Computed values

compound & system & functional & remark & result \\
\hline
O_i close to the Si(001)–SiO$_{2}$ boundary & depth 0.4 Å in Si (interface 1), bonded to 2 Si in charge state +2 and to 2 Si in charge state -2 & TASK & one site in one model; one charge is only metastable; includes a wider rearrangement of the stack; the defect moves or rebonds away from this site; its depth differs with its charge; the same calculation in HSE06 missed its lab check & thermodynamic transition level ε(+2/+1) relative to the Si valence band maximum -0.49 eV; thermodynamic transition level ε(+2/0) relative to the Si valence band maximum -1.73 eV; thermodynamic transition level ε(+1/0) relative to the Si valence band maximum -2.97 eV \\
(111)-oriented polar orthorhombic ZrO$_{2}$ (space group Pca2_1) between short-circuited (0001)-oriented ruthenium electrodes & 6 cation planes thick, hcp Ru strained to fit the film, abrupt single-domain model, polarization counted from cubic fluorite, with 1 O added for each outermost cation at its top interface, polarized away from the top interface & HSE06 band edges on the r²SCAN+rVV10 line-up & this method missed its lab check & n-type Schottky barrier with polarisation pointing away from the interface 2.90 eV; electron barrier height for polarization directed toward the interface 2.35 eV; E$_{F}$ − E$_{V}$ at the interface that the polarisation points away from 2.62 eV; hole barrier Φ$_{h}$ at the interface with positive bound polarization charge 3.18 eV \\